According to PBE+D3(BJ), cubic zirconium(IV) selenide in Fm-3m, no. 225 has a formation energy of -1.04 eV/atom.
According to AM05, hexagonal Ni3CuIn2 in P-6m2, no. 187 has a formation energy of -0.03 eV/atom.
At the DFT (r2SCAN) level, monoclinic PdNiSi2 in P21/m, no. 11 (remark: doubtful: it includes the strain energy of another functional's geometry) shows a formation energy of -0.45 eV/atom.
According to TPSS, cubic LiPtInGa in F-43m, no. 216 has a formation energy of -0.51 eV/atom.
According to DFT (PBE), tetragonal Ba2SrCaTi4O12 in I4/mmm, no. 139 (remark: doubtful: it includes the strain energy of another functional's geometry) has a formation energy of -3.06 eV/atom.
According to SevenNet-0 (machine-learned potential), trigonal Ta3NbS4Se4 in P3m1, no. 156 (remark: doubtful: it includes the strain energy of another functional's geometry) has a formation energy of -0.91 eV/atom.
At the DFT (PBE) level, η-W4Ni2C shows a formation energy of -0.09 eV/atom.
At the DFT (r2SCAN) level, hexagonal Hf4CdAlC2 in P-6m2, no. 187 (remark: doubtful: it includes the strain energy of another functional's geometry) shows a formation energy of -0.75 eV/atom.
According to vdW-DF-C09, hexagonal BaAgAs in P63/mmc, no. 194 (remark: doubtful: it includes the strain energy of another functional's geometry) has a formation energy of -0.90 eV/atom.
According to DFT (PBE), monoclinic ordered Ge0.5Si0.5O2 in P2, no. 3 (remark: doubtful: it includes the strain energy of another functional's geometry) has a formation energy of -1.99 eV/atom.
According to SevenNet-l3i5 (machine-learned potential), Sr2TiZrO6 in Fm-3m has a formation energy of -3.17 eV/atom.
According to MACE-MPA-0+D3(BJ) (machine-learned potential), rhombohedral BAl5N6 in R32, no. 155 has a formation energy of -1.27 eV/atom.
According to rVV10, rhombohedral GaAlNSb in R3m, no. 160 has a formation energy of -0.09 eV/atom.
At the DFT (PBE) level, rhombohedral MgZnHfSiO6 in R3, no. 146 shows a formation energy of -2.62 eV/atom.
According to DFT (LDA), hexagonal WSi2 in P6222 (remark: doubtful: it includes the strain energy of another functional's geometry) has a formation energy of -0.36 eV/atom. Experiment gives WSi2 (I4/mmm) a formation enthalpy of -91.8 kJ/mol.
At the PBE+U level, rhombohedral BaCo2As2O8 in R-3, no. 148 shows a formation energy of -1.98 eV/atom.
At the MACE-MPA-0 (machine-learned potential) level, hexagonal AlBAs2 in P-6m2, no. 187 (remark: doubtful: it includes the strain energy of another functional's geometry) shows a formation energy of 0.19 eV/atom.
At the PW91 level, Ta2NbN3 in P-6m2 (remark: doubtful: it includes the strain energy of another functional's geometry) shows a formation energy of -1.00 eV/atom.
According to DFT (PBEsol), hexagonal Sc2Ga in P63/mmc, no. 194 has a formation energy of -0.52 eV/atom.
According to PBE+U, monoclinic LiV3Zn2O8 in C2/m, no. 12 has a formation energy of -2.32 eV/atom.
According to DFT (PBE), Ba4PbZr5O15 in Cmmm has a formation energy of -3.11 eV/atom.
At the rev-vdW-DF2 level, rhombohedral Pb3NbPO8 in R3m, no. 160 shows a formation energy of -2.04 eV/atom.
At the DFT (PBE) level, BiSbTe4 in P-6m2 (remark: doubtful: it includes the strain energy of another functional's geometry) shows a formation energy of 0.08 eV/atom.
At the DFT (PBEsol) level, SrInP in P-6m2 (remark: doubtful: it includes the strain energy of another functional's geometry) shows a formation energy of -0.52 eV/atom.